Computed values

beta-SrCN2 [R-3m]
functional: G0W0 with the Bethe-Salpeter equation (from r2SCAN)
lowest direct exciton energy (G0W0+BSE): 5.10 eV
calculated electron–hole binding energy counted in the optical gap E_opt: 1.38 eV

Si-wadeite (potassium tetrasilicate)
functional: G0W0 with the Bethe-Salpeter equation (from r2SCAN)
lowest direct exciton energy (G0W0+BSE): 7.75 eV
calculated electron–hole binding energy counted in the optical gap E_opt: 0.88 eV

CsBr3 [Pnma]
functional: G0W0 with the Bethe-Salpeter equation (from r2SCAN)
lowest direct exciton energy (G0W0+BSE): 2.65 eV
calculated electron–hole binding energy counted in the optical gap E_opt: 2.00 eV

MgAl2H8 [P2]
functional: G0W0 with the Bethe-Salpeter equation (from r2SCAN)
lowest direct exciton energy (G0W0+BSE): 5.83 eV
calculated electron–hole binding energy counted in the optical gap E_opt: 0.43 eV

LiBeBO3 [Cc]
functional: G0W0 with the Bethe-Salpeter equation (from r2SCAN)
lowest direct exciton energy (G0W0+BSE): 10.61 eV
calculated electron–hole binding energy counted in the optical gap E_opt: 0.99 eV

MgGaSe2Br [P3m1]
functional: G0W0 with the Wannier-Mott model (from r2SCAN)
lowest direct exciton energy (G0W0+BSE): 2.58 eV

NaBaAlH6 [F-43m]
functional: G0W0 with the Bethe-Salpeter equation (from r2SCAN)
lowest direct exciton energy (G0W0+BSE): 5.19 eV
calculated electron–hole binding energy counted in the optical gap E_opt: 0.53 eV

SrBe2(PO4)2 [P-3]
functional: G0W0 with the Bethe-Salpeter equation (from r2SCAN)
lowest direct exciton energy (G0W0+BSE): 8.75 eV
calculated electron–hole binding energy counted in the optical gap E_opt: 1.43 eV

CaLu2O4 [Fd-3m]
functional: G0W0 with the Bethe-Salpeter equation (from r2SCAN)
lowest direct exciton energy (G0W0+BSE): 5.62 eV
calculated electron–hole binding energy counted in the optical gap E_opt: 0.46 eV

H2·H2O [P4_12_12]
functional: G0W0 with the Bethe-Salpeter equation (from r2SCAN)
lowest direct exciton energy (G0W0+BSE): 9.13 eV
calculated electron–hole binding energy counted in the optical gap E_opt: 3.03 eV

Cu2SnBr6 [P-1]
functional: G0W0 with the Wannier-Mott model (from r2SCAN)
lowest direct exciton energy (G0W0+BSE): 0.40 eV

RbNa2BO3 [Pmmn]
functional: G0W0 with the Bethe-Salpeter equation (from r2SCAN)
lowest direct exciton energy (G0W0+BSE): 5.78 eV
calculated electron–hole binding energy counted in the optical gap E_opt: 0.98 eV

Ga4B6O15 [R3]
functional: G0W0 with the Bethe-Salpeter equation (from r2SCAN)
lowest direct exciton energy (G0W0+BSE): 7.34 eV
calculated electron–hole binding energy counted in the optical gap E_opt: 0.86 eV